Computed values

| Formula | Space group | Case | Functional | Remark | Result |
|---|---|---|---|---|---|
| Zn$_5$HgS$_5$Se | P3m1 | - | PET-MAD-S 1.6 (machine-learned potential) | - | lowest ω$_{opt}$(Γ) (< 0 if imaginary) 25.21 1/cm |
| Zn5Ir6Al | Immm | - | PET-OMat-S (machine-learned potential) | - | formation energy -0.28 eV atom⁻¹ |
| SnGaZr$_4$C$_2$ | P$\bar{6}$m2 | - | GGA-PBEsol | - | volume per atom 17.1 Å³/atom |
| Pd$_4$Nb$_3$Si$_4$ | Immm | cell parameters taken from Zr$_3$Pd$_4$Si$_4$ | r²SCAN+rVV10 | - | calculated band gap E$_g$ 0.00 eV |
| AlS | P6$_3$/mmc | - | r²SCAN+D3(BJ) | - | calculated direct band gap 2.751 eV |
| WCo4NiSi9 | R3m | -3.6% uniaxial strain along [1-100] | GGA-PBEsol | - | volume per atom 12.7 Å³/atom |
| SrLa2TiO6 | R-3 | - | GGA-PBEsol | - | Debye temperature from elastic constants 390.9 K |
| BiCuCa | P6$_3$/mmc | - | HSE | doubtful: the gap is so narrow that the bands may be crossed or inverted | calculated direct band gap 0.466 eV |
| ordered Ca$_{0.5}$Sr$_{0.5}$PTe$_{1.5}$Se$_{1.5}$ | P1 | - | rev-vdW-DF2 | doubtful | hole effective mass (harmonic mean over directions) 0.924 m_e |
| ordered NbS$_{0.5}$Se$_{0.5}$Te | P3m1 | biaxially strained by +0.5% in the (0001) plane | r²SCAN+rVV10 | - | DOS near E$_F$ (about ±0.4 eV) 0.727 states/eV per atom; E$_{strain}$ 0.720 meV/atom; mean in-plane normal stress in the tension-positive convention 0.855 GPa |
| Li3Sn | Fm-3m | - | GGA-PBEsol | - | bulk modulus B 31 GPa |
| Sc$_5$Sb$_4$Se | I4/m | +0.75% uniaxial deformation along [100] | PET-OMAD-S (machine-learned potential) | - | E$_{strain}$ 0.465 meV/atom; σ (uniaxial, tension positive) 0.853 GPa |
| AlLaS$_3$ | R$\bar{3}$c | - | MACE-MPA-0+D3(BJ) (machine-learned potential) | doubtful: the cell is unstable against strain in DFT | isotropic shear modulus μ (Hill approximation) 33.32 GPa; Young's modulus E in the Hill approximation 90.08 GPa; elastic constant C$_{11}$ 157.2 GPa; elastic constant C$_{12}$ 98.03 GPa; elastic constant C$_{13}$ 67.72 GPa; elastic constant C$_{33}$ 139.5 GPa |
| Al$_2$NaAgTe$_4$ | I$\bar{4}$ | - | HSE | - | calculated direct band gap 2.386 eV |
| ScGeIO$_6$ | P312 | cell parameters taken from ScPbIO$_6$ | GGA-PBEsol | doubtful: two programs disagree under PBEsol | median optical transition energy E$_{med}$ 5.584 eV |
| SnCdPb$_2$Te$_4$ | R3m | - | HSE | - | calculated band gap E$_g$ 0.55 eV |